cubic In$_3$GaN$_4$ (P$\bar{4}$3m); PBE+D3; volume: 15 Å³ per atom